First-principles data

Ba2ZnS3 (space group Pnma, no. 62); r2SCAN+rVV10; self-trapped hole level depth 0.44 eV; hole self-trapping energy 0.07 eV
In2WO6 (space group P212121, no. 19); r2SCAN meta-GGA; self-trapped hole level depth 2.21 eV; hole self-trapping energy 0.91 eV
Sr3Ga2O6 (space group I4/mmm, no. 139); r2SCAN meta-GGA; self-trapped hole level depth 0.82 eV; hole self-trapping energy 0.24 eV
zircon-type ScAsO4 (space group I41/amd); r2SCAN meta-GGA; self-trapped hole level depth 2.06 eV; hole self-trapping energy 0.54 eV; O-centered hole polaron level depth 2.06 eV
ZnAl2Se2S2 (space group C2, no. 5); r2SCAN meta-GGA; self-trapped hole level depth 0.98 eV; hole self-trapping energy 0.21 eV
carlfriesite (CaTe3O8); r2SCAN meta-GGA; self-trapped hole level depth 1.29 eV; hole self-trapping energy 0.414 eV
α-cristobalite GaPO4; r2SCAN meta-GGA; self-trapped hole level depth 2.44 eV; hole self-trapping energy 0.875 eV
pyrochlore Sm2Hf2O7; r2SCAN meta-GGA; self-trapped hole level depth 1.76 eV; hole self-trapping energy 0.576 eV